Calculated properties

formula	space group	method	remark	heat of formation [eV atom⁻¹]
NiRhAl2	No. 225	AM05	-	-0.83
CuIn4MnSe8	R3m	SOGGA11	doubtful: it includes the strain energy of another functional's geometry	-0.42
NbV2CrN4	No. 65	HSE06	doubtful: it includes the strain energy of another functional's geometry	-1.14
TaRh4Al5	No. 123	rSCAN	doubtful: it includes the strain energy of another functional's geometry	-0.98
MnFe3Co2Pd4	No. 25	HSE06	doubtful: it includes the strain energy of another functional's geometry	-0.26
Hg2SnS2Te	No. 139	LDA	doubtful: it includes the strain energy of another functional's geometry	-0.15
MnNi2P	No. 123	SOGGA11	doubtful: it includes the strain energy of another functional's geometry	-0.25
Mg3Sc4Al	No. 123	AM05	-	-0.14